With PBE+D3(BJ), we obtain for a sheet of SnPtS2Se2 (space group Pm) (3 layers) (remark: doubtful) an electron affinity (EA) of 5.4 eV.
With DFT-PBE, we obtain for the (100) surface of GaBi (space group P4/nmm) (9.3 Å film) a nearest-neighbor distance averaged over all atoms of 2.884 angstrom, a geometric slab thickness excluding atomic radii of 6.922 angstrom and a minimum nearest-neighbour distance of 2.850 angstrom.
With HSE06@PBE, we obtain for a 2D form of zirconium pentatelluride (remark: doubtful: the k-points may have missed a band edge, or a crossing of bands) an ionization potential of 4.4 eV.
With DFT (LDA), we obtain for L11 NiCu (space group R-3m) (remark: doubtful) a largest local spin magnetic moment μ_spin of 0.002 μB.
Calculations on CdBe4Se5 (space group I-4m2) with hybrid DFT (HSE06) yield a calculated energy band gap of 3.3 eV.
With HSE06@PBE, we obtain for ordered In0.5Ga0.5P0.5As0.5 (space group R3m) a calculated width of the largest electronic gap close to E_F of 0.750 eV and a calculated energy gap between occupied and unoccupied states of 0.750 eV.
Calculations on a neutral S antisite on the Se site (site 1 of 2) in ordered PbS0.25Se0.75 (space group Pmmm) (supercell size: 32 atoms, reference: pure elements) with DFT-PBEsol yield a formation energy of 0.0 eV.
With DFT-PBE, we obtain for Hg substituting for Ga in GaAlB2N4 (space group P3m1) (1 in 4) (remark: doubtful) a total spin magnetic moment of the cell of 1 μB and a largest local spin magnetic moment μ_spin of 0.308 μB.